DFT results

ordered Sn0.875Ge0.125AsSe (P2) was studied in HSE06+D3(BJ) (remark: doubtful: it includes the strain energy of another functional's geometry), where its GeAsSe–SnAsSe mixing energy (Pnna endmembers as reference) equals 3.110 meV atom⁻¹.